* single Pd_Si substitution 2.7 Å below the Si-terminated (10-11) surface of hexagonal MoSi2: rev-vdW-DF2 (remark: this method missed its lab check on pure metals) substitutional energy of Pd at the Si site (μ_Pd and μ_Si from the pure solids) 1.00 eV, seg. energy (ref. like site at depth 4.5 Å, negative favors this site) -0.32 eV